{"formula": "monoclinic TiSn₃SSe₇", "sg": "Pm, monoclinic", "case": "(001) in-plane biaxial strain of -1.6%", "xc": "rev-vdW-DF2", "average DOS within approximately ±0.4 eV of the Fermi level [states/eV per atom]": 0.333, "energy relative to the unstrained structure [meV atom⁻¹]": 3.493, "average in-plane stress (tensile positive) [GPa]": -1.439}
{"formula": "orthorhombic Y₄CSeS", "sg": "Imma, orthorhombic", "xc": "WC", "average DOS within approximately ±0.4 eV of the Fermi level [states/eV per atom]": 0.563}